50ZrO2·33TiO2·17SiO2 glass
functional: r2SCAN with HSE06's shift
remark: a learned potential made the glass
theoretical Tauc bandgap E_g: 4.33 eV
RI at 633 nm: 2.128

Ge36Te50Se14 glass
functional: r2SCAN with HSE06's shift
remark: a learned potential made the glass; this method failed a lab check: Tauc gap, between like materials
theoretical Tauc bandgap E_g: 0.551 eV

amorphous Si49Al17B17Mg17 oxide
functional: r2SCAN with HSE06's shift
remark: a learned potential made the glass
theoretical Tauc bandgap E_g: 6.75 eV
RI at 633 nm: 1.540

50La2O3·26Ta2O5·24Nb2O5 glass
functional: r2SCAN with HSE06's shift
remark: a learned potential made the glass
theoretical Tauc bandgap E_g: 4.65 eV
RI at 633 nm: 2.087

Ge8Si14Te42S36 glass
functional: r2SCAN with HSE06's shift
remark: a learned potential made the glass; this method failed a lab check: Tauc gap, between like materials
theoretical Tauc bandgap E_g: 0.884 eV

SiO0.819N0.787 glass
functional: r2SCAN with HSE06's shift
remark: a learned potential made the glass
theoretical Tauc bandgap E_g: 5.04 eV
RI at 633 nm: 1.754

amorphous Zn51Si29W20 oxide
functional: r2SCAN with HSE06's shift
remark: a learned potential made the glass
theoretical Tauc bandgap E_g: 4.20 eV
RI at 633 nm: 1.787

amorphous P10As5Te50S35
functional: r2SCAN with HSE06's shift
remark: a learned potential made the glass; this method failed a lab check: Tauc gap, between like materials
theoretical Tauc bandgap E_g: 0.812 eV

79.5SiO2·20.5B2O3 glass
functional: r2SCAN with HSE06's shift
remark: a learned potential made the glass
theoretical Tauc bandgap E_g: 8.28 eV
RI at 633 nm: 1.448

amorphous Ge28As22Sb5Se45
functional: r2SCAN with HSE06's shift
remark: a learned potential made the glass; this method failed a lab check: Tauc gap, between like materials
theoretical Tauc bandgap E_g: 1.10 eV

47.1La2O3·52.9HfO2 glass
functional: r2SCAN with HSE06's shift
remark: a learned potential made the glass
theoretical Tauc bandgap E_g: 5.24 eV
RI at 633 nm: 2.071

Ge15Te5Se80 glass
functional: r2SCAN with HSE06's shift
remark: a learned potential made the glass; this method failed a lab check: Tauc gap, between like materials
theoretical Tauc bandgap E_g: 1.47 eV